First-principles data

r²SCAN+rVV10 gives the Cu(111)/Pca2_1-Hf0.5Zr0.5O2(111)/Cu(111) junction in short circuit (6 cation planes thick, ordered alloy, fcc Cu strained to fit the film, abrupt single-domain model, polarization counted from cubic fluorite, at the interface that the polarization points away from) (remark: not checked against measurements; the electrode is strained by up to 5.7%) an areal density of contacts from the film's Zr to the electrode's Cu of 15.5 per nm², a shortest length of contacts from the film's Zr to the electrode's Cu of 3.10 Å and a mean length of contacts from the film's Zr to the electrode's Cu of 3.33 Å.